{"compound": "Ag3Cu2(110) surface", "space_group": "I4/mmm, No. 139", "system": "film thickness 5.9 Å", "method": "LDA", "remark": "doubtful: it includes the strain energy of another functional's geometry", "surface energy [J/m2]": 1.44}
{"compound": "NbMo3S3Se5", "space_group": "Cm, No. 8", "system": "Cl replacing S (Cl_S) (next to 2 Mo and 1 Nb), site fraction 1/6", "method": "PET-OMat-S (machine-learned potential)", "remark": "doubtful: it includes the strain energy of another functional's geometry", "substitution energy [eV]": -0.32}